DFT results

## Na2LaSbTe2S2 (space group P2/m)
HSEsol results
calculated Eg: 1.61 eV

## VRuIrGa (space group F-43m), (110) face, d_slab = 6.4 Å
PBEsol+DMFT results
calculated Eg: 0.00 eV

## Ti3Ir2In3 (space group P-62m), (10-10) surface, 6.3 Å film
HSE06 results
calculated Eg: 0.00 eV

## Na2CdSTe (space group P3m1)
HSE06 results
calculated Eg: 2.19 eV